At the r²SCAN+rVV10 level, the band of the bend of OH bonded to Ga (the higher in wavenumber of 2 such; one mode per cell) at the reacting site after the step O-ZrCl3* + H2O → O-ZrCl2(OH)* + HCl (earlier: ZrCl4 binds at O-H and loses Cl as HCl) on amorphous InGaZnO$_{4}$ surface with 6.9 OH groups per nm² (1.2 nm² supercell) (remark: such values missed their lab check in r2SCAN+rVV10; one small patch, and a learned potential made the glass; other bonds also changed, which the equation doesn't show; the product may have lower forms) shows a harmonic wavenumber of 948 cm-1 and a harmonic wavenumber with D in place of H of 713 cm-1.
According to PBEsol at r²SCAN's lattice, Sn on Ga's site next to interstitial N in wurtzite GaN (P63mc) (charge 0, C1 but nearly Cs symmetry, local vibrational mode: the 3rd highest of 4, in a phonon gap) (remark: its lab check passed, but had no case like this) has a harmonic wavenumber of 501 cm-1.
At the PBEsol at r²SCAN's lattice level, a substitutional boron impurity paired with iron in an interstitial position in diamond cubic Si (charge +1, Cs but nearly C3v symmetry, local vibrational mode: the 2nd highest of 2) shows a harmonic wavenumber (64-site cell, one k-point) of 553 cm-1.
At the rev-vdW-DF2 level, the band of the Mo-O stretch of O bonded to Al and Mo (one mode per cell) at the reacting site before the step O-MoCl4* + H2O → O-MoCl3(OH)* + HCl (earlier: MoCl5 binds at O-H and loses Cl as HCl) on hydroxylated α-Al2O3(0001), with 15.3 bridging OH per nm² (1.4 nm² cell) (remark: such values missed their lab check in r2SCAN+rVV10) shows a harmonic wavenumber of 898 cm-1.
According to PBEsol, the band of the antisymmetric Si-C stretch of CH3 bonded to Si (mixed with the rock of CH3 bonded to Si; one mode per cell) at the reacting site before the step O-SiMe3* + MgCp2 → O-Mg(C5H5)* + Si(C5H5)Me3 (earlier: SiMe3(NMe2) binds at O-H and loses NMe2 as HNMe2) on α-cristobalite SiO$_{2}$(101) surface with 4.9 single silanol groups per nm² (1.6 nm² supercell) (remark: such values missed their lab check in r2SCAN+rVV10; less sure, as it couples to atoms that were held) has a harmonic wavenumber of 670 cm-1.
According to rev-vdW-DF2, the band of the skeletal bend at CH bonded to two C and Ru (mixed with the antisymmetric Ru-C stretch of CH bonded to two C and Ru; 3 modes per cell) at the reacting site after the step RuCp2 → C10H9Ru* + H* (RuCp2 dissociates at a C-H bond of a ring) on Ru(0001)-(2×2)-O (hcp hollow, 1/4 ML) (1.0 nm² supercell) (remark: such values missed their lab check in r2SCAN+rVV10; the product may have lower forms) has a harmonic wavenumber (intensity-weighted mean) of 575 cm-1.
According to rev-vdW-DF2, the band of the antisymmetric N-H stretch of hydrogen-bonded NH2 bonded to Hf and Si (one mode per cell) at the reacting site after the step N-H* + HfCl4 → N-HfCl3* + HCl on (0001)-oriented β-Si$_{3}$N$_{4}$ with 6.0 NH$_{2}$ and 6.0 NH surface species per nm² (1.5 nm² supercell) (remark: such values missed their lab check in r2SCAN+rVV10; the product may have lower forms) has a harmonic wavenumber of 3352 cm-1.
According to r2SCAN, interstitial F next to interstitial O in diamond-cubic Ge (Fd-3m) (at the measured lattice, charge -1, Cs symmetry, local vibrational mode: the 2nd highest of 2) (remark: the cell may be too small) has a harmonic wavenumber of 478 cm-1, a harmonic wavenumber (64-site cell, one k-point) of 475 cm-1 and a harmonic wavenumber (¹⁸O in place of ¹⁶O at the defect's O) of 459 cm-1.
At the rev-vdW-DF2 level, the band of the torsion of CH3 bonded to three Mo (one mode per cell) at the reacting site after the step GaMe3 → GaMe2* + Me* on bare molybdenum (110) substrate (1.1 nm² supercell) (remark: such values missed their lab check in r2SCAN+rVV10; the product may have lower forms) shows a harmonic wavenumber of 438 cm-1.
According to HSE06 at r²SCAN's lattice, Ta on Hf's site next to interstitial H in HfO2 (Pca21) (charge 0, C1 symmetry, local vibrational mode: the highest of 3, mainly a stretch of Ta-H) has a harmonic wavenumber of 1839 cm-1.